Computed values

Within HSE06 with spin-orbit coupling where it matters, Sb₂S₃ (R-3m, rhombohedral) is found to have an electron effective mass of 0.25 m_0.
Within r2SCAN+U+rVV10, without spin-orbit coupling, over all directions, NiO₂ (Pnma, orthorhombic) is found to have an electron effective mass of 1.02 m_0.
ZnGa₂SiN₄ (I-42m, tetragonal) was studied in HSE06 with spin-orbit coupling where it matters, over all directions, where its electron effective mass equals 0.27 m_0.
β-GaO(OH) (Pmn2₁, orthorhombic) was studied in HSE06 with spin-orbit coupling where it matters, where its electron effective mass equals 0.32 m_0.
Within HSE06 with spin-orbit coupling where it matters, over all directions, HfSn₂S₄ (Pnma, orthorhombic) (carriers: electrons) is found to have an electron effective mass of 0.67 m_0.
Tl₂CoMnO₆ (P2₁/c, monoclinic) (carriers: electrons) was studied in HSE06 with spin-orbit coupling where it matters (remark: without spin-orbit coupling), where its electron effective mass equals 0.29 m_0.
Within r2SCAN+rVV10, without spin-orbit coupling, over all directions, GaAlGeSiAs₂ (P6₃mc, hexagonal) is found to have an electron effective mass of 0.34 m_0.
Within HSE06 with spin-orbit coupling where it matters, SrSnSe₂ (R-3m, rhombohedral) is found to have an electron effective mass of 0.25 m_0.